- rhombohedral B6O (No. 166): HSE06, without spin-orbit coupling theoretical band gap energy Eg of the photodiode material 2.81 eV
- rhombohedral MgSb2Te4 (No. 166): HSE06, with r2SCAN's spin-orbit correction theoretical band gap energy Eg of the photodiode material 0.49 eV
- orthorhombic SiSe (No. 62), wavelength: 940, thickness: 600, diameter: 5, bias: 1.2, gap: HSE06, bands: hse06: HSE06, with r2SCAN's spin-orbit correction theoretical band gap energy Eg of the photodiode material 0.92 eV
- monoclinic ScOF: HSE06, without spin-orbit coupling theoretical band gap energy Eg of the photodiode material 6.40 eV